Computed values

According to PBEsol, a (100) film of Th2NSbO (about 10 Å thick, with Ce for the outermost Th) has a workfunction of 2.91 eV. According to r2SCAN, Cu2ZnBr4 (space group P-42m) has a length of lattice vector a of 5.653 Å and a length of lattice vector c of 5.516 Å. At the r2SCAN level, TlAsTe2 (space group R3m) shows a length of lattice vector a of 4.207 Å and a length of lattice vector c of 24.45 Å. At the PBEsol level, SrSbO2Cl(100) surface (space group Cmcm) (8.5-Å-thick slab) shows a γ_surf of 0.84 J m-2. According to HSE06, Zr_i^{0} in ZrSnS2Te2 (space group Cm) (24-site supercell) has a theoretical gap between the highest occupied and lowest unoccupied levels of 0.000 eV. According to DD-r2SCANH, S_Br in NbOCl2Br (space group C2) (sublattice concentration 1/6) has a theoretical gap between the highest occupied and lowest unoccupied levels of 2.851 eV, a total spin moment per cell of 1 μB and a largest on-site spin moment of 0.676 μB. At the r2SCAN level, Au7Ag2In2(110) surface (space group C2/m) (6.2-Å-thick slab) (remark: doubtful: the cells may differ in a second way, such as a distortion that only some of them made, so their differences needn't come from the stated change) shows a D(E) averaged from about 0.2 eV below to about 0.2 eV above E_F of 0.342 states/eV per atom. At the PBEsol level, V_Br^{0} in Zn2PBr (space group I-42d) (32-site supercell) (remark: doubtful) shows a total spin moment per cell of 0.111 μB and a largest on-site spin moment of 0.003 μB. According to GFN1-xTB (tight binding), S substituting for Se (next to 4 Mo) in NaMo6Se8 (space group R-3) (1 in 16) has a D(E) averaged from about 0.4 eV below to about 0.4 eV above E_F of 0.818 states/eV per atom. According to optPBE-vdW, Cu_Mn in MnCo3Se4 (space group P-43m) (sublattice concentration 1/4) (remark: doubtful) has a total spin moment per cell of 0.083 μB and a largest on-site spin moment of 0.021 μB. At the HSE06 level, CsVAsPS7 (space group P1) shows a theoretical energy gap of 2.35 eV. At the PBEsol level, In_Al in ZrNbAlC (space group P63mc) (sublattice concentration 1/8) shows a substitution energy of 0.09 eV.